DFT results

formula & space group & case & functional & remark & result \\
\hline
bare Ir(111) & - & band of the symmetric Mo-O stretch of O bonded to Ir and Mo (one mode per cell) at the reacting site before the step MoO2Cl* → MoO2* + Cl* (earlier: MoO2Cl2 dissociates at its bond to Cl), 1.0 nm² cell & DFT (PBEsol) & - & mean length of the stretching bonds 1.773 Å \\
baddeleyite-type HfO2 & - & N-Sn pair (N_i–Sn_Hf), charge 0, spin 1/2, about C1 symmetry, nucleus: O with 3 Hf at 2.09 to 2.18 Å, 2.59 Å from the atom with the most spin & r2SCAN on HSE06 geometries & - & quadrupole coupling eQVzz/h of ¹⁷O 1.50 MHz; net spin on the atom (in its Voronoi cell) 0.027 electrons \\
tetragonal rutile SnO2 & - & Ni incorporated on the Sn sublattice (NiSn), charge -1, spin 3/2, about D2h symmetry, nucleus: Sn with 6 O at 2.06 to 2.07 Å, 5.74 Å from the atom with the most spin, mean of 8 alike & PBEsol on HSE06 geometries & the ground state is unsure & net spin on the atom (in its Voronoi cell) 0.000 electrons \\
wurtzite ZnO & P63mc & Ga on Zn's site next to a vacancy of Zn, net spin 2 μB at charge +1 and 1 μB at charge 0 & r2SCAN + one-dimensional multiphonon theory with HSE06 coupling & less sure for a partly filled level; one charge would lose its carrier to a band; such values missed their lab check badly, and real capture can be far faster & direct multiphonon capture cross-section at 300 K (hole capture at charge 0) 9.6e-18 cm² \\
clean amorphous InGaZnO4 surface & - & one impact of a neutral 5 eV H atom, incidence along the normal, b = 1.69 Å to O at the top and b = 0.10 Å to In at depth 1.2 Å below the top, aimed 0.1 Å from the highest In atom, slab at 0 K, when the force on the projectile is greatest & r2SCAN molecular dynamics & one trajectory, not a mean; a learned potential made the glass & force on the projectile 22.6 eV/Å; distance from the projectile to the nearest In atom 1.18 Å; depth of the projectile (below the host's highest atom, negative above it) 0.01 Å; kinetic energy of the projectile 0.04 eV \\
Al adatom on graphene, biaxial tensile strain ε = 3%, single-adatom limit & - & - & r2SCAN+rVV10 & - & distance to the nearest C atom (at the easiest hop's saddle) 2.32 Å; height above the clean surface's outermost atom (at the easiest hop's saddle) 2.17 Å; Bader charge (at the easiest hop's saddle) 0.83 e; magnitude of its Hirshfeld spin moment (at the easiest hop's saddle) 0.00 μB \\
α-quartz SiO2 & P3221 & Zr-N pair (ZrSi–NO), most stable geometry for each charge state & DD-r2SCAN & depends on the cell's size; not checked against measurements & pressure coefficient of the transition level's height above the valence band (+2/+1) 62 meV/GPa; pressure coefficient of the transition level's depth below the conduction band (+2/+1) 67 meV/GPa \\
interstitial hydrogen near the interfaces of SiO2 with the two polar faces of 4H-SiC (model 3) & - & 1.2 Å into the amorphous SiO2 from interface 1, the Si face, (0001), of 4H-SiC against SiO2, bonded to 1 C at charge +1, bonded to 1 Si at charge -1 & hybrid DFT (HSE06) & one site in one model & net spin moment (charge state -1) 0.00 μB; length of the H atom's shortest bond, to Si (charge state -1) 1.470 Å; intrinsic atomic orbital (IAO) charge of the H atom (charge state -1) -0.11 e \\
Cl_O in amorphous In-Ga-Zn-O (In:Ga:Zn = 3:1:1) & - & at an O site with original In–O bond lengths of 2.06, 2.06 and 2.17 Å & hybrid DFT (HSE06) & a learned potential made the glass; not checked against measurements; one site in one model & Fermi level, counted upwards from the conduction band minimum, at which the ion takes two electrons and parts into a neutral O vacancy and a distant ion (charge +1) 0.42 eV \\
a-InGaZnO (In:Ga:Zn = 3:2:1) & - & O atom (neighbours Ga at 1.84 Å (which has 4 O), Ga at 2.08 Å (6 O), In at 2.13 Å (4 O), In at 2.39 Å (6 O)), quenched structure 5, no defects & HSE06 ΔSCF on r2SCAN geometries & not checked against measurements; a learned potential made the glass & core-level O 1s binding-energy shift (relative to its element's mean in the defect-free film) 0.60 eV \\
Si(100)-(2×1), with one OH and one H on each dimer, and every OH on the same side of the row & - & band of the O-H stretch of hydrogen-bonded OH bonded to Si (one mode per cell) at the reacting site before the step O-H* + O-MoO2Cl* → (O)2MoO2* + HCl (earlier: MoO2Cl2 binds at O-H and loses Cl as HCl), 1.2 nm² cell & DFT (PBEsol) & not checked against measurements; another conformer than in r2SCAN+rVV10; rough, from few k-points & infrared intensity (per cell, summed over both in-plane directions) 960 km/mol \\
clean NiAl(110) surface & - & ordered monolayer of the phosphonic acid C18H39O3P (R-PO(OH)2 → RPO3* + H2, R = octadecyl), 3.46 molecules/nm², 2 per cell & r2SCAN+rVV10 on rev-vdW-DF2 geometries & this kind of calculation missed its lab check; such changes were mostly too negative; the molecules pull a cation off the surface, and may etch it & change in work function on coating -1.81 eV \\
a-InGaZnO (In:Ga:Zn = 2:1:3) & - & nearest metal to an H on metal at an O vacancy holding two H (charge +2) & DFT (r2SCAN) & such values missed their lab check, which had only other elements; a learned potential made the glass; some sites include a lasting rearrangement of the glass & size of the quadrupole coupling C_Q of ¹¹⁵In (mean over 4 sites where that is In) 299 MHz; size of the quadrupole coupling C_Q of ¹¹⁵In (lowest of 4 sites where that is In) 200 MHz; size of the quadrupole coupling C_Q of ¹¹⁵In (highest of 4 sites where that is In) 447 MHz; scatter (1σ) of the size of the quadrupole coupling C_Q of ¹¹⁵In (over 4 sites where that is In) 105 MHz \\
a-InGaZnO (In:Ga:Zn = 1:4:1) & - & O atom (bonded to 1 In, 1 Ga and 1 Zn; 2.83 Å from the defect) at an O vacancy (charge 0; the missing O was bonded to 1 In and 2 Ga; nearest metals Ga at 1.8 Å, In at 1.8 Å, Ga at 2.6 Å, Ga at 3.3 Å and Ga at 3.3 Å) & HSE06 on r2SCAN geometries & such values missed their lab check; a learned potential made the glass & quadrupole coupling C_Q of ¹⁷O 5.65 MHz \\
h-BN & P63/mmc & Mg on B's site next to N on B's site, at the measured lattice, charge +2, spin 1/2, about C1 symmetry, nucleus: N with 3 B at 1.43 to 1.45 Å, 2.4 Å from the atom with the most spin & hybrid DFT (HSE06) & - & principal ¹⁴N hyperfine value (smallest in size) 4.44 MHz; principal ¹⁴N hyperfine value (middle in size) 4.70 MHz; principal ¹⁴N hyperfine value (largest in size) 12.5 MHz; core-polarization part of the isotropic ¹⁴N hyperfine coupling -2.48 MHz \\
uncovered (111) face of rhodium & - & Cl atom (bonded to W; one of 2 alike) of intact adsorbed WCl6, coverage 1.01 × 10¹⁴ cm⁻² & PBEsol ΔSCF on r2SCAN+rVV10 geometries & not checked against measurements; at best metastable, as a reacted form is lower; a charge-transfer final state, so the main line may lie higher & core-level Cl 2p3/2 binding-energy shift (relative to Cl bonded to W in gaseous WCl6, after adding the adsorbate-free surface's work function) -2.80 eV \\
hexagonal La2O3 & - & O interstitial (O_i), spin state with total moment 1 μB for defect charge +1 and 0 μB for defect charge 0 & DFT (r2SCAN) & one charge is never the lowest (negative U); one charge would lose its carrier to a band; such values missed their lab check & effective phonon energy (charge +1, along the +1/0 configuration coordinate) 13 meV; relaxation energy (charge 0, from the geometry of charge +1) 0.77 eV; Huang Rhys factor (charge 0, from the geometry of charge +1) 24; effective phonon energy (charge 0, along the +1/0 configuration coordinate) 24 meV; emission width at 0 K (electron capture at charge +1) 0.43 eV \\
reaction Ru(cyclo[CCHCHCHCHCH])(chd)* → Ru(chd)* + cyclo[CCHCHCHCHCH]* on Al/Ru-terminated RuAl(110) & - & chd: 1,3-cyclohexadiene & harmonic transition-state theory on RPBE//rev-vdW-DF2 & an adsorbate's ring lies on the surface, and has nearly left its metal & log10 of the forward rate constant in s⁻¹ (200 °C) 0.2; log10 of the forward rate constant in s⁻¹ (300 °C) 2.4; log10 of the forward rate constant in s⁻¹ (400 °C) 4.0 \\
reaction Ru(C6H6)(tmm)* → Ru(tmm)* + C6H6* on Ru(0001) precovered with 7.5 CO per nm² & - & 1.59 nm² cell, tmm: trimethylenemethane & harmonic transition-state theory on rev-vdW-DF2 & this method missed its lab check on clean surfaces' barriers; DFT didn't follow the whole path; may be too fast, as any rise to the separated fragments isn't counted & log10 of the forward rate constant in s⁻¹ (200 °C) 2.0; log10 of the forward rate constant in s⁻¹ (300 °C) 3.9; log10 of the forward rate constant in s⁻¹ (400 °C) 5.2 \\
clean Re(0001) single-crystal surface & - & ordered monolayer of the amine C8H19N (R-NH2 → RNH2*, R = octyl), 3.81 molecules/nm², 1 per cell & rev-vdW-DF2 & - & number of gauche bonds in the tails 0 per cell; mean number of bonds to the surface 1 per molecule; bond length from the molecule's N to the surface's Re 2.31 Å \\
amorphous indium-zinc oxide (1:2 In:Zn) & - & O atom (of those within 4 Å) whose 1s level changes most at interstitial H (charge -1) & HSE06 on r2SCAN geometries & such values missed their lab check; a learned potential made the glass; some sites may ionize in a larger cell; some sites aren't minima in HSE06; some sites include a lasting rearrangement of the glass; most sites probably have a lower form & size of the quadrupole coupling C_Q of ¹⁷O (mean over the 8 sites where it's bonded to 1 In and 3 Zn) 2.58 MHz \\
NiSi & Pnma & free-standing 0.67 nm thick (010) film, 4 atomic layers, with 3.5 Cl atoms/nm² adsorbed in an ordered layer on the top face & RPBE on rescaled r2SCAN geometries & not checked against measurements & adsorption energy per Cl atom (against ½ Cl2, negative if bound, without zero-point energy) -1.92 eV \\
O vacancy with added 2 H near the interface of Hf0.5Zr0.5O2/SiO2 on Si(001) & - & 0.1 Å into amorphous Hf0.5Zr0.5O2 from interface 2, the first SiO2/Hf0.5Zr0.5O2 interface & hybrid DFT (HSE06) & one site in one model; one charge is only metastable; includes a wider rearrangement of the stack; its depth differs with its charge; this method missed its lab check & transition level above valence band of Si (+2/+1) 1.84 eV; transition level above valence band of Si (+1/0) -1.38 eV \\
amorphous SiBCN with 8% H and one added Zn atom & - & charge state 0, averaged over cells & PBEsol on r2SCAN geometries & not checked against measurements; the glass is a bond-switching model; the guest binds to a flaw of the glass in some cells & barrier to migrate 10 Å from its lowest site 3.05 eV \\